Simulation summary

PBE run on Ni2Pd3PtFe2 (space group Amm2), with the lattice vectors of Fe2CoPd3Ni2 finished: electronic DOS in a window of about ±0.2 eV centered on the Fermi energy = 0.789 states/eV per atom, spin polarization near the Fermi level = -60.42 %, maximum local spin moment = 3.069 μB
optB88-vdW run on CuNiRh2 (space group Cm) finished: electronic DOS in a window of about ±0.2 eV centered on the Fermi energy = 1.413 states/eV per atom, mean carrier speed at the Fermi energy = 2.112 10⁵ m/s
PBE run on Ga2FeGd (space group Cmmm) finished: electronic DOS in a window of about ±0.2 eV centered on the Fermi energy = 0.808 states/eV per atom, spin polarization near the Fermi level = -27.16 %, maximum local spin moment = 6.774 μB
vdW-DF2 run on Nb2PdS3Se3 (space group Cm), under uniaxial strain of -1.6% in the [010] direction finished: electronic DOS in a window of about ±0.2 eV centered on the Fermi energy = 0.139 states/eV per atom, E(ε) − E(0) = 2.371 meV/atom, uniaxial stress (tension positive) = -2.095 GPa
PBE run on LaMnZn2 (space group P4/mmm), -1% uniaxial strain along [100] finished: electronic DOS in a window of about ±0.2 eV centered on the Fermi energy = 0.767 states/eV per atom, spin polarization near the Fermi level = -8.82 %, maximum local spin moment = 3.344 μB
PBE run on Ti2ZrN3 (space group P-3m1) finished: electronic DOS in a window of about ±0.2 eV centered on the Fermi energy = 0.361 states/eV per atom
PW91 run on FeCo3PdNi3 (space group P-4m2), -2.4% uniaxial strain along [001] finished: electronic DOS in a window of about ±0.2 eV centered on the Fermi energy = 1.105 states/eV per atom, spin polarization near the Fermi level = -67.57 %, maximum local spin moment = 2.596 μB
PBEsol run on ordered Ta0.5Nb0.5 (space group Cmmm) finished: electronic DOS in a window of about ±0.2 eV centered on the Fermi energy = 1.380 states/eV per atom, mean carrier speed at the Fermi energy = 5.454 10⁵ m/s